DFT results

A (10$\bar{1}$7)-oriented surface of Mn$_{5}$Co$_{2}$ [R$\bar{3}$m] was studied in DFT-r2SCAN, where its work function equals 4.50 eV.